First-principles data

## Ni4MnAl3 (space group Im-3m)
SevenNet-l3i5 (machine-learned potential) results
remark: not the ground state
bulk modulus: 164 GPa

## In5GaAl4Sb10 (space group Pm)
PET-OMAD-S (machine-learned potential) results
bulk modulus: 45 GPa

## BaSrHfTiO6 (space group Pmm2)
r2SCAN results
bulk modulus: 155 GPa

## Ir3Pd (space group Pm-3m)
PET-OMat-S (machine-learned potential) results
bulk modulus: 286 GPa

## YNbO4 (space group P2_1)
PBE results
bulk modulus: 131 GPa

## ordered Mg0.5Zn0.5Sc2N2F2 (space group F-43m)
PBE results
bulk modulus: 97 GPa

## Ru2HgSi (space group P4/mmm)
PET-OMat-S (machine-learned potential) results
bulk modulus: 170 GPa

## SnPbZrTiO6 (space group R3m)
revPBE+U results
bulk modulus: 99 GPa